Simulation summary

DFT-PBEsol run on intermetallic W3Ga (space group No. 223), Zn_Ga center, substituted fraction x = 1/8 finished: average DOS within approximately ±0.4 eV of the Fermi level = 0.365 states/eV per atom
optB86b-vdW run on hafnium zirconium niobium sulfide HfZrNbS6 (space group No. 149), free-standing 2D crystal, 2-layer slab finished: average DOS within approximately ±0.2 eV of the Fermi level = 0.502 states/eV per atom